DFT results

We ran ωB97M-V//ωB97X-D3(BJ) on the gas-phase dissociative electron attachment e⁻ + NbCl5(NCMe) → NbCl4(NCMe) + Cl⁻ (NCMe: acetonitrile) (remark: not checked against measurements) and found that its thermodynamic threshold energy at 0 K is -0.90 eV.

We ran PBE0-D3(BJ)//ωB97X-D3(BJ) on the gas-phase dissociative ionization e⁻ + V(NMe2)4 → V(NMe2)3 + NMe2⁺ (rearranged) + 2 e⁻ (remark: not checked against measurements) and found that its thermodynamic threshold energy at 0 K is 8.77 eV.